Calculations on a substitutional vanadium impurity in cubic Al [#225] with PBEsol (remark: it's magnetic in only some functionals) yield a local magnetic moment of the V defect atom along the cell's of 0.00 μB.